First-principles data

| Crystal | Symmetry | Case | lab value | Method | ΔHf [eV atom⁻¹] |
|---|---|---|---|---|---|
| magnesium cyanamide | R-3m | - | formation enthalpy = -61 kcal/mol (298 K) | r2SCAN+rVV10 | -0.79 |
| La3 Mg3 Ru2 | C2/m | - | - | r²SCAN | -0.20 |
| BaRh2Ge2 | I4/mmm | - | - | r²SCAN | -0.82 |
| Cs2 O19 S6 | C2/c | no spin | - | r2SCAN+rVV10 | -1.46 |